LC-ωPBE-D3(BJ)/SMD//B3LYP-D4 predicts that Ti–O scission in TiO₂ by NH₂OH(aq) (attacking atom: O, cluster model: Ti(OH)₃-OTi(OH)₃) (microsolvated by 3 extra waters, 1 mol/L etchant, metal binds the entering ligand first) (remark: this method missed its lab check; the change with temperature is unreliable; the metal has fewer neighbors than in many solids, so may react far more easily than its film; the metal may hold too few waters; ωB97M-V's barriers on metals are below measured ones; forms with a further bridge, which can be much lower, were left out) has a log10 of the Eyring rate per bond in s⁻¹ (80 °C, 1 mol/L of etchant) of 7.2. r²SCAN-D4/SMD//B3LYP-D4 predicts that Si-N scission by HF with HCl (aqueous, SiCN modeled as the cluster Si(CH₃)₂(NH₂)-NHSiH₃) (with 3 extra water molecules treated explicitly, 1 mol L⁻¹ preassembled etchant, via an associative pathway) (remark: this method missed its lab check; the change with temperature is unreliable; ωB97M-V's Si-N barriers are far below those from measured etch rates) has a log10 of the Eyring rate per bond in s⁻¹ (80 °C, 1 mol/L of preassociated etchant) of 7.8. r²SCAN-D4/SMD//B3LYP-D4 gives H₃O⁺-assisted scission of the Hf–O bond of Hf(OH)₃–OTi(OH)₃, a cluster model of doped or mixed HfO₂, by HF in aqueous solution (microsolvated by 3 additional H2O, c(preassociated etchant) = 1 mol/L, entering ligand first adds to the metal center) (remark: this method missed its lab check; the metal has fewer neighbors than in many solids, so may react far more easily than its film; the metal may hold too few waters; ωB97M-V's barriers on metals are below measured ones; forms with a further bridge, which can be much lower, were left out) a log10 of the Eyring rate per bond in s⁻¹ (25 °C, 1 mol/L of preassociated etchant) of 1.9. DLPNO-CCSD(T)/CBS//B3LYP-D4 plus ωB97M-V/SMD solvation predicts that neutral hydrolysis of the Ti–N bond of TiF₃-NH₂ (a model cluster for the oxidized titanium nitride surface) in water (3 extra explicit H2O, pure water, hydrolysis reaction) (remark: this method missed its lab check; the change with temperature is unreliable; the metal has fewer neighbors than in many solids, so may react far more easily than its film; the metal may hold too few waters; ωB97M-V's barriers on metals are below measured ones) has a log10 of the Eyring rate per bond in s⁻¹ (80 °C, in pure water) of 5.1 and a log10 of the Eyring rate per bond in s⁻¹ (160 °C, in pure water) of 6.4. r²SCAN-D4/SMD//B3LYP-D4 gives the NH₃-facilitated splitting of the Si–N linkage of Si(NH₂)(OH)₂-NH₂ (a molecular model of silicon nitride) by water in aqueous media (with 3 extra explicit water molecules and 1 M etchant, via an associative route) (remark: this method missed its lab check; the change with temperature is unreliable; ωB97M-V's Si-N barriers are far below those from measured etch rates) a log10 of the Eyring rate per bond in s⁻¹ (80 °C, 1 mol/L of etchant) of 5.3. DLPNO-CCSD(T)/CBS//B3LYP-D4 plus ωB97M-V/SMD solvation predicts that aqueous-phase Ge-O bond scission by HF in the SiGe oxide model cluster Ge(OH)₃-OSiH₃ (no additional explicit H2O molecules, 1 mol/L etchant, associative route) (remark: this method missed its lab check; the change with temperature is unreliable) has a log10 of the Eyring rate per bond in s⁻¹ (80 °C, 1 mol/L of etchant) of -1.4. LC-ωPBE-D3(BJ)/SMD//B3LYP-D4 predicts that the aqueous cleavage of the Si-O bond of SiF3-OSn(OH)3 (a cluster model of a silicate of Sn) by H3PO4 (3 further explicit waters, etchant at 1 mol/L, associative path) (remark: this method missed its lab check; the change with temperature is unreliable; the metal has fewer neighbors than in many solids, so may react far more easily than its film; the metal may hold too few waters; forms with a further bridge, which can be much lower, were left out) has a log10 of the Eyring rate per bond in s⁻¹ (80 °C, 1 mol/L of etchant) of 7.6 and a log10 of the Eyring rate per bond in s⁻¹ (160 °C, 1 mol/L of etchant) of 8.6. LC-ωPBE-D3(BJ)/SMD//B3LYP-D4 predicts that the aqueous cleavage of the B-O bond of [BF3-OSiH3]⁻ (a cluster model of borosilicate glass) by water (3 further explicit waters, in pure water, direct path with no adduct) (remark: this method missed its lab check; the change with temperature is unreliable) has a log10 of the Eyring rate per bond in s⁻¹ (80 °C, in pure water) of -13.4 and a log10 of the Eyring rate per bond in s⁻¹ (160 °C, in pure water) of -9.7.